First-principles data

We ran SevenNet-l3i5 (machine-learned potential) on CaMnAgGe$_2$ (F222, no. 22) and found that its mixing enthalpy with respect to I4/mmm CaAg$_2$Ge$_2$ and I4/mmm CaMn$_2$Ge$_2$ is 48.58 meV/atom.